{"formula": "MoAl2Sr3O9", "sg": "P-3m1", "case": "neutral molybdenum-on-aluminum antisite defect, 45-atom cell, from the pure elements", "xc": "r2SCAN meta-GGA", "formation enthalpy [eV]": 3.05}